First-principles data

* intermetallic MnPt$_2$Cd (P4/mmm, no. 123): HISS net moment 0.00 μB/atom
* SnGe5Pb2 (Pmm2): PET-OMat-S (machine-learned potential) (remark: without LO-TO splitting) top optical phonon 237 cm-1
* intermetallic Ta$_3$VNi$_2$ (Fmm2, no. 42): HISS theoretical band gap 0.00 eV
* GaAgP$_2$Se$_6$ (P-31c, no. 163), -1% (0001) biaxial strain: mBJ theoretical smallest direct gap 1.467 eV; vs measured: unstrained GaAgP2Se6 (α, orthorhombic, Pbca): band gap 2.6 eV
* HgIn4As4Se (R3m): r²SCAN lattice constant a 4.328 Å, lattice constant c 53.16 Å, density 5.999 g/cm³, mean distance to the nearest neighbour 2.624 Å
* Si$_4$CSn$_3$ (Cm, no. 8), at 1.5 gigapascals: BEEF-vdW volume 22.0 Å³/atom
* PbNb$_6$Se$_{16}$ (lead niobium selenide) (Amm2, no. 38): r²SCAN volume 26.5 Å³/atom
* intermetallic Ir$_9$Pt (P-6m2, no. 187): MACE-MPA-0 (machine-learned potential) bulk modulus 365 GPa
* ZrSiC2 (P3m1), +1.5% biaxial strain in the (0001) plane: MACE-MPA-0 (machine-learned potential) energy relative to the unstrained cell 3.827 meV/atom, mean in-plane stress, positive in tension 3.064 GPa
* CdV$_2$Se$_4$ (cadmium vanadium selenide) (C2/m, no. 12): r²SCAN density of states within about 0.2 eV of the Fermi level 0.468 states/eV per atom
* CuSnZn$_2$O$_4$ (copper tin zinc oxide) (Imm2, no. 44), at 4 gigapascals: rev-vdW-DF2 volume 13.6 Å³/atom
* alpha-krypton(II) fluoride (I4/mmm, no. 139), at 1.5 gigapascals: HSE06+D3 (remark: doubtful) hole mass (harmonic mean over directions) 2.869 m_e
* ordered Hf$_{0.75}$Zr$_{0.25}$O$_2$ (R-3m, no. 166): PBEsol hole mass (harmonic mean over directions) 0.707 m_e
* Sr2Ir4InGe3 (P-4m2): mBEEF (remark: doubtful: it includes the strain energy of another functional's geometry) energy of formation -0.55 eV/atom
* intermetallic GaAl$_2$Bi$_3$ (P3m1, no. 156): PET-OMat-S (machine-learned potential) shear modulus (Hill average) 20.73 GPa, Young's modulus (Hill average) 52.47 GPa, elastic constant C11 69.14 GPa, elastic constant C12 23.71 GPa, elastic constant C13 19.03 GPa, elastic constant C33 73.99 GPa
* Sr4Ag3Ga (Pmm2): PET-MAD-S 1.6 (machine-learned potential) lowest optical phonon at the zone centre (negative if imaginary) 45.57 cm⁻¹